Calculated properties

WNi4 [I4/m] by r²SCAN -> ρel-ph (T = 300 K, lowest-resistivity direction) 18.78 uOhm cm, resistivity anisotropy ρ_max/ρ_min 1.76, ρph(77 K) from Ziman's formula with r2SCAN 3.06 uOhm cm, temperature coefficient of the phonon-limited resistivity at room temperature in r2SCAN 0.380 % per K, Drude relaxation time at room temperature (r2SCAN) 17.0 fs, unscreened plasma frequency ωp from the r²SCAN functional 3.31 eV
double perovskite Cs2AgInF6 [Fm-3m], (100) surface plane by r²SCAN -> E_surf 0.37 J/m²
HfTaWSb [Cmcm] by r2SCAN+rVV10 -> bulk modulus K 179 GPa
Ta5Al3 [P-4m2] by r2SCAN, with independent particles -> imaginary part of the film's refractive index at 248 nm 2.53, film RI at 248 nm 2.04
Na2MgCd3Al2Te8 [P1] by Meep, on r2SCAN with the gap of HSE06 -> wire-grid PER at 248 nm 46.4 dB
LiPo4Te3 [Pbam], wavelength: 633, thickness: 10 by r²SCAN -> minimum plasma energy over polarizations 4.34 eV, intermediate-to-maximum principal plasma frequency ratio 0.53, width of the transparency window above the lowest plasmon 0.16 eV, reflectance at 633 nm 94 %, localized surface plasmon resonance quality factor −ε1/ε2 at 633 nm 6.20, perceptual lightness L* 98
Sr2AgHg2(AsO4)3 [I41/acd], (101) surface by r²SCAN (remark: perhaps lowered by a distortion) -> E_surf 0.79 J/m²
Li6GeSbSe2 [I4/mmm] by vdW-DF3-opt2 -> E_form -0.86 eV/atom
Na2N [Imm2], NSP calculation by rev-vdW-DF2 -> calculated density 1.32 g/cc, Fermi-level density of states 0.425 per eV per atom
TaVO4 [Cmmm] by r2SCAN+U -> rigidity modulus 100 GPa, Young's modulus E 260 GPa
orthorhombic dicalcium silicide [Pnma] by r²SCAN -> bulk modulus K 39 GPa
Mg3Zn5O8 [P3m1] by HSE -> calculated energy band gap 2.87 eV
In2MoS2 [P63/mmc] by vdW-DF-cx -> cell volume per atom 21.4 A^3/atom
Cs4Rb2Ti2O7 [P21/c] by r²SCAN -> rigidity modulus 15 GPa, Young's modulus E 39 GPa
Sr3Ca3SnGeS8 [R3m] by r2SCAN+rVV10 -> bulk modulus K 51 GPa
TaVO5 [Cc] by r2SCAN+U -> bulk modulus K 127 GPa
Ni2Cr2Ge2O9 [P-3c1] by r2SCAN+U -> maximum local magnetic moment 2.42 μ_B, saturation magnetic polarisation Js 0.16 T, energy of the lowest non-ferromagnetic order relative to the ferromagnetic state -49 meV per magnetic atom
NaBeB3O6 [Pna21] by r2SCAN, of the electrons alone, at long wavelengths -> double refraction 0.059, refractive index 1.526
Ag2InGaTe2Se2 [P1], (100) surface plane by r²SCAN -> E_surf 0.30 J/m²
Ca2GeN2 [P42/mbc] by r²SCAN -> rigidity modulus 60 GPa, Young's modulus E 146 GPa
SnSi2O6 [C2/c] by r²SCAN -> E_form -2.59 eV/atom
RbSnBi [Pnma] by r²SCAN -> cell volume per atom 43.4 A^3/atom
C35H4 [P-1] by r2SCAN+rVV10 -> calculated density 2.18 g/cc, energy relative to competing phases 29 meV/atom, cohesive energy (E_coh) 7.16 eV/atom
Na4Ga3Ge3O12Br sodalite by r²SCAN -> rigidity modulus 20 GPa, Young's modulus E 55 GPa